Simulation summary

Crystal; Symmetry; Case; Theory; Mode kinetic energy fraction on the defect N; Greater of the fractional contributions to the mode kinetic energy from the 2 Si neighbours 1.83 Å away from the N of the defect; Kinetic energy fraction of the mode localized on the smaller contributor of the 2 Si neighbors at 1.83 Å from the defect N; Angle of the mode eigenvector to a ⟨110⟩ axis at the defect's nitrogen atom [°]
diamond cubic Si; Fd-3m; N on Si's site next to Sn on Si's site, charge -1, Cs but nearly C3v symmetry, local vibrational mode: the highest of 2; r2SCAN; 0.78; 0.10; 0.10; 1